Within a hydrogen-like model (on r2SCAN's band mass), a Na atom occupying a Mg lattice site in Mg$_2$ZnAs$_2$ (P3m1) (remark: a hydrogen-like estimate) is found to have a defect's acceptor level, above the valence-band top of 0.01 eV and a defect's deepest level, from the nearer band edge of 0.01 eV.
a Zn$_{15}$SnGe$_{16}$As$_8$P$_{24}$(01$\bar{1}$) slab (P1) was studied in DFT-r2SCAN, where its surface energy equals 0.8 J/m2.
Mg$_{31}$VO$_{32}$ (Pm$\bar{3}$m) was studied in r2SCAN0 (remark: the magnetic order is undecided), where its magnetic moment equals 0.0 μB/atom.
Within py-sc-fermi, on r2SCAN's energies with HSE06's band edges, scheelite SrWO$_4$ (I4$_1$/a) (put: K, on: Sr, density: 19, kelvin: 700, level: hse06-edges) is found to have a log10 of the free holes per cm³ at 700 K of 10.9 and a Fermi level at 700 K, above the valence-band top of 1.43 eV.
Within DFT-r2SCAN, W2Co21B6 (Fm-3m) is found to have a largest atomic moment of 2.12 μB, a magnetisation of 1.02 T, a size of the spin polarisation at Fermi level of 43 % and a lead of parallel spins over the best other order of 19 meV per magnetic atom.
Within DFT-r2SCAN, a RbScO$_2$(0001) slab (P6$_3$/mmc) is found to have a surface energy of 0.6 J/m2.
Within DFT-r2SCAN, ThCu$_5$Al$_7$ (Imm2) is found to have a root-mean-square Fermi velocity of 6.18 10⁵ m/s, a plasma frequency along a of 4.45 eV, a plasma frequency along b of 3.75 eV and a plasma frequency along c of 3.27 eV.
a Pd$_2$AuHg(110) slab (Fm$\bar{3}$m) was studied in RPBE, where its work function equals 4.6 eV.
Within DFT-r2SCAN, Bi$_7$Ga$_{16}$WS$_{32}$ (I4) is found to have a bulk modulus of 26 GPa.
Within DFT-r2SCAN, the (121) surface of Sc3AuN (Imma) is found to have a work function of 2.8 eV.
Within DFT-HSE06, Ti$_2$ZnN MAX phase is found to have a calculated band gap of 0.0 eV.
Y$_5$Te$_3$ (Pnma) was studied in DFT-r2SCAN, where its bulk modulus equals 62 GPa.
Within DFT-r2SCAN, Sm3AgN (Pm-3m) is found to have a formation energy of -0.7 eV/atom.
RuGe2 (Cmce) was studied in DFT-r2SCAN, where its mean surface energy of the equilibrium shape equals 1.07 J/m², its share of the equilibrium shape on its main form of face equals 47 %, its flatness of the equilibrium shape equals 1.05, its elongation of the equilibrium shape equals 1.05, its sphericity of the equilibrium shape equals 0.88 and its formation energy of a 5 nm particle equals -0.006 eV per atom.
Pt2Mo-type MoNi2 (Immm) was studied in DFT-r2SCAN, where its elongation of the equilibrium shape equals 1, its flatness of the equilibrium shape equals 1.09, its share of the equilibrium shape on its main form of face equals 35.8 %, its mean surface energy of the equilibrium shape equals 2.75 J/m², its formation energy of a 5 nm particle equals 0.220 eV per atom and its sphericity of the equilibrium shape equals 0.95.
Within DFT-r2SCAN, LuPt8 (I4/mmm) is found to have a shear modulus of 81 GPa and a Young's modulus of 219 GPa.
Interstitial O in zinc-blende ZnSe (F-43m) was studied in the study of a defect (r2SCAN, against HSE06's band edges), where its defect's formation energy in mid-gap, under the growth that favours it equals 1.80 eV and its interstitial's formation energy in mid-gap, from its element equals 0.23 eV.
Within DFT-r2SCAN, Co2Sn3S3 (R-3) is found to have a shear modulus of 68 GPa and a Young's modulus of 167 GPa.
an In$_{32}$P$_{31}$N(311) slab (P$\bar{4}$3m) was studied in r2SCAN+rVV10, where its surface energy equals 1.0 J/m2.
the BiAl2S4(110) surface (P4/nnc) was studied in DFT-r2SCAN, where its surface energy equals 0.3 J/m2.
Ag$_{40}$Sb$_7$BS$_{32}$ (Cm) was studied in r2SCANh, where its volume equals 21 Å³/atom.
Within the study of a defect (r2SCAN, along one configuration coordinate), a Nb atom occupying a Ta lattice site in Li$_5$TaO$_5$ (C2/m) is found to have a width of the defect's emission band at half its height, at 300 K of 0.80 eV and a defect's Huang-Rhys factor of 24.6.
Within DFT-r2SCAN, the (20-3) surface of Ba15CdO4F24 (Cm) is found to have a surface energy of 0.4 J/m2.
Within DFT-r2SCAN, Lu$_6$N$_5$ (C2/m) is found to have a calculated band gap of 0.0 eV.
Within G0W0 from HSE06, SnVO4 (Cmmm) (start: HSE06) is found to have a band gap by G0W0 from HSE06 of 2.93 eV, a least direct gap within one spin by G0W0 from HSE06 of 3.05 eV, a splitting of the conduction edge between the spins by G0W0 from HSE06 of 0.54 eV and a splitting of the valence edge between the spins by G0W0 from HSE06 of 0.88 eV.
Within DFT-r2SCAN, Sc$_{31}$WAg$_{32}$ (Im$\bar{3}$m) is found to have a volume of 20 Å³/atom.
Within DFT-r2SCAN, Ba$_5$P$_2$O$_2$ (Ima2) is found to have a formation energy of -1.9 eV/atom.
Within DFT-r2SCAN, Sc5MnRh6 (Immm) is found to have a volume of 16 Å³/atom.
a Th$_2$NiP$_2$(10$\bar{1}$4) slab (P6$_3$/mmc) was studied in the study of a molecule's splitting in DFT (r2SCAN, on a path from the gas that only a learned potential relaxed) (remark: on (10−14)), where its barrier to splitting gaseous H2 in r2SCAN equals 0 eV.
The (100) surface of Li2SiO3 (Cmc21) was studied in DFT-r2SCAN, where its surface energy equals 0.7 J/m2.
Within DFT-HSE06, SrSn$_3$Se$_4$ (R$\bar{3}$m) is found to have a calculated least direct gap of 0.45 eV and a calculated band gap with spin-orbit coupling of 0.39 eV.
MoPd$_4$ (R$\bar{3}$m) was studied in DFT-r2SCAN, where its formation energy equals 0.0 eV/atom.